tetragonal AgAuF4(112) on an InSe(0001) [P63/mmc] substrate / r2SCAN+rVV10 with HSE06 band edges / valence band offset of AgAuF4 with respect to InSe -1.69 eV / conduction band offset of AgAuF4 with respect to InSe -0.51 eV
SrO-terminated cubic perovskite-type SrTiO3(001)/Ni(001) interface / r2SCAN+rVV10 / interface spacing 2.29 angstrom
YAs/GaAs(100) Schottky contact / DFT (r2SCAN) / interface energy per unit area 0.90 J m-2
YS/Si(100) Schottky contact / r2SCAN with HSE06 band edges (remark: this method failed its lab check) / barrier height Φ_Bn 0.75 eV / barrier height Φ_Bp 0.36 eV